MS2 run on CaNi2Si2N (I4/mmm) finished: DOS within ~0.2 eV of EF = 0.310 states/eV per atom
DFT-PBEsol run on orthorhombic TiAl3 (#47) (remark: doubtful) finished: mean carrier speed at the Fermi energy = 3.798 10⁵ m/s